Simulation summary

[GGA-PBEsol] In2PAs [R3m], (11-20) surface, 8.6 Å film: ionization potential (IP) = 5.10 eV
[PET-OMat-S (machine-learned potential)] Pd2InSb [Pmn21, no. 31]: bulk modulus K = 91 GPa
[r²SCAN] NaHF2 [I4/mcm, no. 140], neutral hydrogen self-interstitial (H_{i}), 32-atom simulation cell, with respect to the elemental phases: energy of formation = 5.27 eV
[rev-vdW-DF2] ScGe2SbTe5 [P3m1, no. 156], germanium-site bismuth (Bi_{Ge}) (site 2 of 2), 1 out of 8: lattice parameter a = 4.239 Å, avg. dopant–NN distance (6 neighbors) = 3.134 Å, relative variation of the volume per atom = 1.508 %